Calculations on Cs3NaAu4 [I-43m] with r2SCAN yield a mass density of 6.80 g/cc, a decomposition energy (negative if stable) of 107 meV atom⁻¹ and a cohesive energy of the solid of 2.35 eV per atom. Calculations on Mg6As [P-3] with r2SCAN yield a volume per atom of 23 Å³/atom. With r2SCAN, we obtain for KBaNbMoO6 [Fddd] a maximum local magnetic moment of 0.76 Bohr magnetons, a volume magnetization μ0M of 0.00 T, a magnitude of the spin polarization at the Fermi level of 0.00 % and an energy of the lowest non-ferromagnetic order relative to the ferromagnetic state of -44 meV per magnetic atom. Calculations on AgGeIO6 [P312] with HSE06 yield a calculated Eg^dir of 2.44 eV and a bandgap calculated with spin–orbit coupling (SOC) of 1.69 eV. Calculations on Cu3Sb2 [P4/nmm] with r2SCAN+rVV10 yield a mass density of 8.03 g/cc, a decomposition energy (negative if stable) of 88 meV atom⁻¹, a cohesive energy of the solid of 3.51 eV per atom and a DOS at the Fermi level of 0.39 per eV per atom. Calculations on Au2GaSi2 [Pmm2] with r2SCAN yield a formation energy from the elements of 0.1 eV per atom. With r2SCAN, we obtain for Zr3SiC2 [P63/mmc] a formation energy from the elements of -0.9 eV per atom. Calculations on Ga2TaTe5 [P21/m] with r2SCAN+rVV10 yield a volume per atom of 30 Å³/atom. With r2SCAN+rVV10, we obtain for Ni2GaAlS5 [Pmc21] a mass density of 3.85 g/cc, a decomposition energy (negative if stable) of 31 meV atom⁻¹, a cohesive energy of the solid of 4.33 eV per atom and a DOS at the Fermi level of 0.05 per eV per atom. With r2SCAN, we obtain for SrCaAu2As2 [P63/mmc] an elastic shear modulus of 33 GPa and a Young's modulus (Y) of 85 GPa. Calculations on Sr5CaRu3H18 [P3m1] with r2SCAN yield a mass density of 4.15 g/cc, a decomposition energy (negative if stable) of 5 meV atom⁻¹ and a cohesive energy of the solid of 3.36 eV per atom. With r2SCAN, we obtain for Sn3Si [P2221] a formation energy from the elements of 0.1 eV per atom. With r2SCAN+rVV10, we obtain for BaIn2BiSb [P2/m] a formation energy from the elements of -0.6 eV per atom. Calculations on Ru7C [P-3m1] with r2SCAN yield a total magnetic moment per atom of 0.0 μ_B/atom. With AFQMC on the volume (against r2SCAN), we obtain for Rb2Sn2O3 [R-3m] a relative change in cell volume on going from DFT to auxiliary-field QMC of -3.0 %. Calculations on Ag2Cd [Cmcm] (spin polarization neglected) with r2SCAN+rVV10 yield a volume per atom of 18 Å³/atom.